Calculated properties

| crystal | case | functional | remark | result |
|---|---|---|---|---|
| clean p(2×2)-reconstructed Si(100) surface with asymmetric (buckled) dimers after uptake of 3.4 F atoms/nm² | surface area of 1.18 nm² per cell | HSE06//r2SCAN+rVV10 | r2SCAN+rVV10 missed its lab check on level shifts | vacuum-referenced valence-band maximum (VBM) of the slab -6.13 eV; E_CBM − E_vac of the slab -5.08 eV |
| clean p(2×2)-reconstructed Ge(100) surface with asymmetric (buckled) dimers after uptake of 3.1 O atoms/nm² | surface area of 1.28 nm² per cell | HSE06//r2SCAN+rVV10 | a rebuilt layer, which a real surface needn't reach; r2SCAN+rVV10 missed its lab check on level shifts | vacuum-referenced valence-band maximum (VBM) of the slab -5.19 eV; E_CBM − E_vac of the slab -4.07 eV |
| amorphous SiO2 with 4.1 Si-CH3 per nm² | inhibitor layer of aniline (bound by aniline → C6H6N* + H*, opening a bond of the surface), 1.45 nm² cell, 0.7 molecules per nm² | r2SCAN+rVV10 | one patch of a glass that a learned potential made; sensitive to the site; the slab may have a lower form; this layer may not form | slab E_HOMO (vacuum level = 0) -5.26 eV; conduction-band edge of the slab with respect to the vacuum level -1.25 eV |
| bare (0001) surface of β-Si3N4 | etch step NF3(g) → 3 F (each on 1 Si) + N (on 1 N), with the surface's Si-N parted (NF3 breaking its N-F bond), simulation cell of 1.50 nm² | r2SCAN+rVV10 | the surface is metastable, as it has a lower form | highest occupied level of the slab relative to the vacuum level before reaction -6.21 eV; lowest unoccupied orbital energy of the initial slab on the absolute vacuum scale -3.34 eV; change in outward dipole moment per cell from the initial surface to the adsorbed products -0.25 e Å |
| OH-covered a-InGaZnO4 with 6.9 OH sites per nm² | reaction O-H* + SiHCl3 → O-SiHCl2* + HCl (first ligand exchange), in-plane supercell area of 1.16 nm² | r2SCAN+rVV10 | one patch of a glass that a learned potential made | highest occupied orbital energy E_HOMO of the reacted slab (vacuum level at zero, any gaseous product desorbed) -5.97 eV; energy of the slab's lowest unoccupied state relative to the vacuum level after reaction and removal of any gas-phase product -4.14 eV; outward dipole moment change Δμ per cell after the reaction step, relative to the surface before it, excluding any gas-phase product -0.10 e Å |
| 4H-SiC(0001) with one OH bonded to every surface silicon atom | etch step (*C)3Si(OH) + HCl(g) → (*C)2SiCl(OH) + *CH (HCl breaking the Si-C back bond), simulation cell of 0.98 nm² | r2SCAN+rVV10 | on the hexagonally stacked one of this polytype's two terraces | highest occupied level of the slab relative to the vacuum level before reaction -5.79 eV; lowest unoccupied orbital energy of the initial slab on the absolute vacuum scale -3.01 eV; change in outward dipole moment per cell from the initial surface to the adsorbed products -0.08 e Å |
| amorphous HfO2 with 6.7 OH per 100 Å² of surface | inhibitor layer of methanethiol (bound by MeSH + OH* → CH3S* + H2O), grafting density 0.8 molecules/nm², 1.19 nm² simulation cell | r2SCAN+rVV10 | one patch of a glass that a learned potential made | slab E_HOMO (vacuum level = 0) -5.84 eV; conduction-band edge of the slab with respect to the vacuum level -1.53 eV |
| hydroxylated α-Al2O3(0001), with 5.1 terminal OH and 5.1 bridging OH per nm² | reaction O-H* + HfCl4 → O-HfCl3* + HCl (first ligand exchange), in-plane supercell area of 1.37 nm² | r2SCAN+rVV10 | - | highest occupied orbital energy E_HOMO of the reacted slab (vacuum level at zero, any gaseous product desorbed) -7.41 eV; energy of the slab's lowest unoccupied state relative to the vacuum level after reaction and removal of any gas-phase product -2.64 eV; outward dipole moment change Δμ per cell after the reaction step, relative to the surface before it, excluding any gas-phase product -0.20 e Å |
| bare AlN(10-10) slab | etch step HBr(g) → Br (on 1 Al) + H (on 1 N) (HBr splitting its H-Br bond, starting over Al and N), simulation cell of 0.93 nm² | r2SCAN+rVV10 | - | highest occupied level of the slab relative to the vacuum level before reaction -5.85 eV; lowest unoccupied orbital energy of the initial slab on the absolute vacuum scale -2.73 eV; change in outward dipole moment per cell from the initial surface to the adsorbed products -0.30 e Å |
| YF3 surface with (010) orientation | surface area of 1.66 nm² per cell | HSE06-D3(BJ)//r2SCAN+rVV10 | - | vacuum-referenced valence-band maximum (VBM) of the slab -10.58 eV; E_CBM − E_vac of the slab -1.39 eV |
| HF-exposed hydroxylated wurtzite ZnO(0001) surface (initially 5.6 bridging OH per nm², 0.9 HF per nm² adsorbed) | surface area of 1.08 nm² per cell | HSE06//r2SCAN+rVV10 | a rebuilt layer, which a real surface needn't reach; the polar slab has an unscreened field | vacuum-referenced valence-band maximum (VBM) of the slab -6.05 eV; E_CBM − E_vac of the slab -3.12 eV |
| non-crystalline Si2N2O with functional groups at areal densities of 1.7 nm⁻² (NH2), 3.4 nm⁻² (OH) and 3.4 nm⁻² (NH) | etch step (*NH)2(*O)SiF + HF(g) + H2O(g) → (*NH)2SiF2 + *OH + H2O(g) (HF breaking the Si-O back bond, with H2O as the proton's relay), Si site with initial bond lengths Si–F 1.59 Å, Si–O 1.64 Å, Si–N 1.69 and 1.71 Å, 1.64 Å bond cleaved, 1.18 nm² cell | r2SCAN+rVV10 | one patch of a glass that a learned potential made; one site of one small amorphous model; the surface is metastable, as it has a lower form | highest occupied level of the slab relative to the vacuum level before reaction -5.53 eV; lowest unoccupied orbital energy of the initial slab on the absolute vacuum scale -1.09 eV; change in outward dipole moment per cell from the initial surface to the transition state -0.01 e Å; Hirshfeld charge on the reacting Si atom at the transition state 0.49 e |